Calculated properties

GW (G0W0@LDA) gives HCl (hydrogen chloride) (I4mm) (at p = 2 GPa) a calculated smallest valence-to-conduction band gap at the same k-point of 8.297 eV.

r²SCAN gives WV<sub>2</sub>MoO<sub>10</sub> (P-4) (under uniaxial strain of +2% in the [100] direction, other dimensions fixed) an average nearest-neighbor distance of 1.730 Å, a shortest bond length from O to its first coordination sphere of 1.613 Å and a maximum first-shell O–neighbour separation r<sub>max</sub> of 1.978 Å.

WC predicts that LuScB<sub>2</sub>S<sub>6</sub> (R-3) has a calculated band gap E<sub>g</sub> of 1.57 eV.

r²SCAN predicts that rhombohedral perovskite BiAlO<sub>3</sub> has a calculated smallest valence-to-conduction band gap at the same k-point of 3.527 eV.